Simulation summary

Formula	Space group	Functional	Result
BaGaSb3	Cc	r2SCAN+rVV10	hole mass along an axis tilted 2° from [10−1] 0.35 m_e; effective mass of holes in the b direction 0.51 m_e; effective mass of holes in the [101] direction 1.3 m_e
FeGaIrO6	P-31c	r2SCAN+U	hole effective mass mh* in the (001) plane 2.7 m_e; hole effective mass along the c axis 2.5 m_e
Na2SrHgBr6	R3	r2SCAN+rVV10	hole effective mass mh* in the (001) plane 8.0 m_e; hole effective mass along the c axis 7.0 m_e
Cu2CoSnSe4	I-4	DFT-r2SCAN	hole effective mass mh* in the (001) plane 0.85 m_e; hole effective mass along the c axis 0.56 m_e
HgPuO2(TeO3)2	C2/m	r2SCAN+rVV10	effective mass of holes in the b direction 8.0 m_e; mh* normal to the bc plane 32 m_e; hole effective mass along the c axis 38 m_e
PbCd(SeO3)2	R-3	DFT-r2SCAN	hole effective mass mh* in the (001) plane 4.7 m_e; hole effective mass along the c axis 5.2 m_e
CsTbCdTe3	Cmcm	r2SCAN+rVV10	hole eff. mass (a direction) 0.21 m_e; hole effective mass along the c axis 1.1 m_e; effective mass of holes in the b direction 2.2 m_e
MgMoF6	R-3	r2SCAN+U	hole effective mass mh* in the (001) plane 24 m_e; hole effective mass along the c axis 14 m_e